Simulation summary

At the r²SCAN level, Ba2SrSO6 in Fm-3m (at 4.5 GPa) shows a volume of 13.3 A^3/atom.
According to r²SCAN, ScZn3InO6 in No. 160 has a volume of 12.5 A^3/atom.
At the optB88-vdW level, BiSbIn2S6 in No. 6 (remark: doubtful: it includes the strain energy of another functional's geometry) shows a BiInS3–SbInS3 mixing energy (P21/m endmembers as reference) of 0.707 meV per atom.
At the r²SCAN+D3(BJ) level, HfSn2O6 in P-31m shows a lowest zone-center optical phonon frequency (negative if imaginary) of 103.9 cm⁻¹, an ε∞ (isotropic average) of 4.198, a long-wavelength refractive index n∞ averaged over polarisation directions of 2.049 and an extraordinary minus ordinary refractive index of -0.069.
According to GGA-PBEsol, Li2HgSiS2Se2 in No. 5 has a volume of 21.8 A^3/atom.
According to HISS, Ti6IrSb in No. 200 has a bulk modulus of 167 GPa.
At the GGA-PBEsol level, Rb3AgO2 in No. 72 shows an electron band mass of 0.64 m_e.
According to PBEsol+DMFT, ordered W0.5Mo0.5Rh in No. 139 has a largest screened d-shell local moment in the paramagnetic phase of 0.098 μ_B, a largest instantaneous d-electron local moment of 1.756 μ_B and a quasiparticle mass renormalization of 1.097.
According to LDA+SOC, ordered HfSSe0.5Te0.5 in No. 156 (remark: doubtful: it includes the strain energy of another functional's geometry) has an enthalpy of formation of -1.35 eV atom⁻¹.
At the mBJ level, CaSbNO2 in Ima2 shows a calculated VBM–CBM gap of 1.28 eV.
According to r²SCAN, LaRuRh2B in No. 123 has a bulk resistivity at room temperature of 21.1 uOhm cm.
At the GAM level, RbK3S2 in P-4m2 (on the lattice of CsK3S2) shows a lowest zone-center optical phonon frequency (negative if imaginary) of 53.59 cm⁻¹.